Q: What does transition-state theory on RPBE with r2SCAN+rVV10's prefactor give for a single Cu adatom on Cu(111) with a quarter monolayer of O (remark: not checked against measurements; the added element's arrangement is assumed)?
A: The surface-diffusion hop rate per path, lowest-barrier direction, 25 °C is 0.45 s⁻¹, the surface-diffusion hop rate per path, lowest-barrier direction, 100 °C is 210 s⁻¹, the surface-diffusion hop rate per path, lowest-barrier direction, 250 °C is 230000 s⁻¹ and the surface-diffusion hop rate per path, lowest-barrier direction, 400 °C is 1.1e+07 s⁻¹.